Simulation summary

low-density amorphous InGaZnO4 (5.24 g/cm³), O atom (bonded to 3 In; 3.37 Å from the defect) at interstitial H (charge -1; as a hydroxyl; nearest metals In at 2.5 Å, In at 2.7 Å, Zn at 2.8 Å, In at 2.8 Å and In at 3.1 Å)
functional: HSE06 on r²SCAN geometries
remark: such values missed their lab check; a learned potential made the glass; metals trap two of the electrons, and in HSE06 such forms are almost never as stable as charge +1; includes a lasting rearrangement of the glass
¹⁷O quadrupole coupling constant (C_Q): 4.91 MHz